Calculated properties

When gaseous LaMeCl2 (name: dichloro(methyl)lanthanum) is calculated with binary-encounter-Bethe (BEB) theory on Hartree-Fock orbitals with an ωB97M-V threshold (remark: not checked against measurements; Hartree-Fock's electronic state may differ from DFT's), the total electron-impact ionization cross section at 70 eV is 14.9 Å², the total electron-impact ionization cross section at 100 eV is 14.2 Å², the total electron-impact ionization cross section at 200 eV is 10.9 Å², the total electron-impact ionization cross section at 500 eV is 6.24 Å² and the total electron-impact ionization cross section at 1000 eV is 3.74 Å².

When the Σ13 (431)[-111] symmetric tilt grain boundary in rock-salt MgO is calculated with HSE06 (remark: from thin grains and few k-points, so it can be tenths of an eV off), the calculated band gap is 4.83 eV, the highest occupied level relative to the bulk valence band maximum is 0.47 eV and the lowest empty level relative to the bulk conduction band minimum is -1.25 eV.

We ran HISS on N on O's site in amorphous In-Zn oxide (In:Zn = 5:1) (at an O site originally bonded to Zn at 1.90 Å, In at 2.09 Å, In at 2.22 Å) (remark: a learned potential made the glass; not checked against measurements, and a related check on crystals missed; one site in one model) and found that its reaction energy of filling the O vacancy (negative if favourable) (from ½N2, charge 0 when empty and -1 when filled, Fermi level at the conduction band minimum) is -0.40 eV and its reaction energy of filling the O vacancy (negative if favourable) (from ½N2, charge +2 when empty and -1 when filled, Fermi level at the conduction band minimum) is 2.39 eV.

We ran transition-state theory on HSE06-D3(BJ)//r2SCAN+rVV10 on the reaction O-H* + Ru(EtCp)(dmpd) → O-Ru(EtCp)* + Hdmpd (Ru(EtCp)(dmpd) = (2,4-dimethylpentadienyl)(ethylcyclopentadienyl)ruthenium) on a-Ta₂O₅ with an OH site density of 4.7 sites/nm² (1.27 nm² supercell, gas pressure 10 Pa) (remark: not checked against measurements; one patch of a glass that a learned potential made; the slab has a lower form; with estimated vibrations) and found that its Arrhenius activation energy of desorption of the gaseous product (250 °C) is 1.74 eV and its log10 of the rate constant of desorption of the gaseous product in s⁻¹ (250 °C) is 2.8.

When a shorted capacitor of (0001)-oriented wurtzite-type AlN with (001)-oriented, NbO₂-terminated SrNbO₃ electrodes (cubic-phase perovskite SrNbO₃ strained onto a film of 8 cation planes, atomically abrupt contacts, single-domain state) is calculated with r2SCAN+rVV10 (remark: not checked against measurements; the electrode is strained by up to 5.7%; an electrode reconstructed), the out-of-plane polarization in the film's middle as a share of the bulk's is 99 %.

We ran HSE06 at r2SCAN's lattice on a complex of a chlorine atom occupying a carbon lattice site and interstitial hydrogen (Cl_C–Hᵢ) in 4H-carborundum (4H, q = +2, Cs symmetry) (remark: the structure may be metastable in r2SCAN) and found that its bond length H-Si (at the defect) is 1.472 Å.

When MoNF₃ adsorbed on the Mo/N-terminated (001) surface of β-Mo₂N is calculated with optB88-vdW//rev-vdW-DF2 (remark: the same calculation in rev-vdW-DF2 missed its lab check), the formation energy (against Mo(s), HF(g), NH3(g) and H2(g)) is -4.61 eV.

We ran PBEsol ΔSCF on HSE06 geometries on an Al atom (bonded to 4 O at 1.73 to 1.81 Å; 3.1 Å from the defect's centre; 0.9 Å into the amorphous InGaZn4O7 from the interface) at an O vacancy with added 2 H (charge +4; 1.6 Å into the amorphous Al2O3 from the interface) in a stack of amorphous Al2O3 on amorphous InGaZn4O7 (remark: atoms' shifts narrowly missed their lab check; one small model of the interface; includes a wider rearrangement of the stack; atoms move off their sites; the passivant doesn't stay bonded at the defect; the frozen core made Al's shifts 12% off in test molecules) and found that its core-level Al 2p binding-energy shift (relative to the same atom without the defect) is 0.91 eV, its initial-state part of the Al 2p shift (relative to the same atom without the defect) is 0.91 eV and its final-state (screening) part of the Al 2p shift (relative to the same atom without the defect) is 0.00 eV.

When a free pair of neutral aluminum and selenium atoms (lowest-lying state found, measured from the free-atom dissociation limit) is calculated with scalar-relativistic ωB97M-V (remark: not checked against measurements), the interaction energy (0.2 Å apart) is 8427.9 eV, the interaction energy (0.25 Å apart) is 5280.2 eV, the interaction energy (0.3 Å apart) is 3447.8 eV, the interaction energy (0.35 Å apart) is 2333.9 eV, the interaction energy (0.4 Å apart) is 1642.4 eV and the interaction energy (0.45 Å apart) is 1198.8 eV.

We ran HSE06-D3(BJ) on r2SCAN+rVV10 geometries on an individual H₂O molecule on an unsupported, one-atom-thick h-BN membrane perforated by removing one six-atom ring, with each of the 6 rim atoms bonded to one hydrogen atom (activated complex for permeation) and found that its calculated gap between the filled and empty levels at Γ (in a periodic sheet of 72 atoms) is 5.46 eV.

When an O atom (bonded to 3 In and 1 Ga; to 2 In and 1 Ga without the defect; 2.56 Å from the defect) at an O vacancy (charge +2; the missing O was bonded to 1 In and 2 Ga; nearest metals In at 2.0 Å, Ga at 2.6 Å, Ga at 2.7 Å, Zn at 3.1 Å and Zn at 3.3 Å) in amorphous In-Ga-Zn-O (In:Ga:Zn = 2:1:1) is calculated with r2SCAN (remark: such values missed their lab check; a learned potential made the glass), the quadrupole coupling C_Q of ¹⁷O is 2.82 MHz and the field-gradient asymmetry η is 0.60.

We ran B3LYP-D4/C-PCM on the second transition state in the aqueous cleavage of the Si-O bond of Si(OH)3-OAl(OH)2(H2O) (a cluster model of a silicate of Al) by water (helped by H3PO4) (3 further explicit waters, etchant at 1 mol/L, associative path; at this point: H transfer) and found that its Si-O distance (bond to the leaving group) is 1.733 Å and its magnitude of the imaginary frequency is 700 cm-1.

We ran ωB97M-V//r2SCAN+rVV10 on amorphous Al₂O₃ bearing 7.2 OH per nm², with adsorbed HfI₄ (molecularly adsorbed at 0.90 per nm²) (remark: not checked against measurements; one small patch, and a learned potential made the glass; the surface is metastable, as it has a lower form; a bond of the surface opens) and found that its adsorption energy (negative if bound) is -2.69 eV.

We ran ωB97M-V/SMD//B3LYP-D4 with 12 explicit outer waters and a learned potential's vibrations on the aqueous conversion of [MoO3(C6H4NO2)(H2O)]⁻ (octahedral, singlet, ligand bound by 1 carboxyl O and 1 ring N) to [MoO3(C6H4NO2)]⁻ (trigonal bipyramidal, singlet, ligand bound by 1 carboxyl O and 1 ring N) (balanced by liquid water; ligand, in any protonation state: picolinate) (remark: not checked against measurements; unsure by about 10 kJ/mol) and found that its standard Gibbs energy change at 25 °C is 8.0 kJ/mol.

When a surface Ir atom (bonded to 9 Ir, and to 2 C of the adsorbate; 1.0 Å below the adsorbate-free surface's top heavy atom) beside intact adsorbed hexafluorobutadiene on (111) surface of iridium with 25% of its fcc hollows occupied by oxygen in a 2×2 superstructure (adsorption density 0.98 nm⁻²) is calculated with r2SCAN+rVV10 (remark: at best metastable, as a reacted form is lower; a bond of the surface opens), the shortest bond length Ir-Ir is 2.70 Å, the longest bond length Ir-Ir is 2.88 Å, the shortest bond length Ir-C (to the adsorbate) is 2.10 Å and the longest bond length Ir-C (to the adsorbate) is 2.21 Å.

When the gas-phase dissociative electron attachment e⁻ + ZnMe(OCH2CF3) → ZnMe + OCH2CF3⁻ is calculated with B2GP-PLYP-D3(BJ)//ωB97X-D3(BJ) (remark: not checked against measurements), the thermochemical threshold energy at 0 K is 1.54 eV.

When a free pair of neutral silver and mercury atoms (collision: head-on, energy: CM frame, electronic state: lowest found) is calculated with scalar-relativistic r2SCAN (remark: not checked against measurements), the distance of closest approach (at 1 eV) is 2.188 Å, the distance of closest approach (at 3 eV) is 2.026 Å, the distance of closest approach (at 10 eV) is 1.794 Å, the distance of closest approach (at 30 eV) is 1.553 Å, the distance of closest approach (at 100 eV) is 1.268 Å and the distance of closest approach (at 300 eV) is 1.008 Å.

We ran PBEsol on rescaled r2SCAN geometries on the O-S pair (interstitial O and S off-centre on a vacant Al site) in Al [Fm-3m] (108-site supercell, 2.94 Å apart, sharing 1 host neighbour, O beside 4 Al, S beside 3 Al) (remark: not checked against measurements; takes r2SCAN's k-mesh correction, which is too large for this functional; may include binding to the vacancy beside S) and found that its binding energy (positive if they attract) is 0.211 eV.

We ran scalar-relativistic r2SCAN on an isolated pair of neutral Zn and Ta atoms (lowest electronic state found, spin-unrestricted) and found that its expectation value of S² (0.35 Å apart) is 3.76, its expectation value of S² (0.4 Å apart) is 0.76, its expectation value of S² (0.45 Å apart) is 0.75, its expectation value of S² (0.5 Å apart) is 0.76, its expectation value of S² (0.6 Å apart) is 3.76 and its expectation value of S² (0.7 Å apart) is 3.76.

When the reaction Si-O + HCl → Si-Cl + H-O of one molecule with one Si-O bond in phosphosilicate glass (PSG) with P:Si = 1:8 (Si₃₂P₄O₇₄ model) (one bond selected for low E_product, r = 1.63 Å, θ(Si–O–Si) = 137°, nearest neighbors of attacked Si: 4 O, of leaving O: 2 Si) is calculated with r2SCAN+rVV10 (remark: the glass is a bond-switching model; rough, as the saddle's unstable mode wasn't resolved), the zero-point correction to the transition-state energy (relative to the free gas and the empty glass) is 0.09 eV.

We ran r2SCAN + harmonic transition-state theory on host-network oxygen near the interface of a-In₂O₃ covered by a-HfO₂ (0.3 Å into the amorphous In2O3 from interface 2, total charge +1, reaction: O-H → H on another O, sought towards the channel's middle) (remark: one path at one site in one model; only H's modes are counted; no tunnelling; not checked against measurements) and found that its kinetic isotope effect on the forward rate, hydrogen over deuterium (at 125 °C) is 3.7, its kinetic isotope effect on the forward rate, hydrogen over deuterium (at 400 °C) is 2.4, its kinetic isotope effect on the reverse rate, hydrogen over deuterium (at 125 °C) is 3.4 and its kinetic isotope effect on the reverse rate, hydrogen over deuterium (at 400 °C) is 2.2.

We ran PBEsol on elemental rhodium [Fm3̄m] (sheared along [112̄] on (111) with all other stress components relaxed to a constant 2 GPa hydrostatic tension, stress and strain in excess of their hydrostatic values) (remark: not checked against measurements) and found that its ideal shear strength (first peak of the true stress) is 13.5 GPa and its engineering shear strain at the peak stress is 15.6 %.

When the reaction N-H* + HfCp(NMe2)3 → N-Hf(C5H5)(NMe2)2* + HNMe2 (HfCp(NMe2)3 = (cyclopentadienyl)tris(dimethylamido)hafnium) at a full inhibitor layer of acetic acid (bound by AcOH + NH2* → C2H3O2* + NH3; 4.3 per nm²), less one molecule per cell, on a-Si₃N₄ surface bearing 4.3 NH₂ groups and 4.3 NH groups per nm² (1.16 nm² supercell, gas pressure 10 Pa) is calculated with transition-state theory on HSE06-D3(BJ)//r2SCAN+rVV10 (remark: not checked against measurements; its edge-sharing tetrahedra may be unusually reactive; one patch of a glass that a learned potential made; the slab has a lower form; with estimated vibrations), the Arrhenius activation energy of the reaction from the adsorbed state (250 °C) is 1.48 eV, the log10 of the rate constant of the reaction from the adsorbed state in s⁻¹ (250 °C) is -3.9, the log10 of the reverse rate constant in s⁻¹ (250 °C) is 7.4 and the log10 of the reaction probability per collision (250 °C) is -15.2.

When a bilayer of WSSe (S-W-Se from the bottom) on WSSe (Se-W-S from the bottom) in AbA BaB stacking (site order: bottom to top, uppercase = anion) is calculated with r2SCAN+rVV10 (remark: not checked against measurements), the interlayer spacing between the facing atomic planes is 3.121 Å, the interlayer shear mode of rigid layers is 15.3 cm-1 and the interlayer breathing mode of rigid layers is 28.3 cm-1.